DFT results

When (cyclopentadienyl)tris(dimethylamido)hafnium adsorbed on a full inhibitor layer of pivalic acid (bound by tBuCOOH + OH* → C5H9O2* + H2O; 2.8 per nm²) on amorphous SiO2 with 4.1 OH per nm² (1.45 nm² cell) is calculated with HSE06-D3(BJ)//r2SCAN+rVV10 (remark: not checked against measurements; one patch of a glass that a learned potential made; the slab has a lower form), the energy change on adsorption of the intact molecule (negative if bound) is -0.95 eV.